Calculated properties

## InGaZnO4 in the amorphous state, O atom (neighbours Ga at 1.88 Å (which has 5 O), Zn at 1.93 Å (5 O), In at 2.13 Å (6 O)), defect-free, quenched sample 7, 1 eV broadening, energy scale calibrated to ZnO's measured peak
r²SCAN with a full core hole results
remark: not checked against measurements; a learned potential made the glass
oxygen K-edge photoabsorption cross section at peak 1 of 4: 0.91 Mb
σ_abs at O K-edge peak 2 of 4: 0.67 Mb
absolute height of the 3rd of 4 oxygen K-edge absorption peaks: 0.71 Mb
σ_abs at the 4th of 4 O K-edge maxima: 0.42 Mb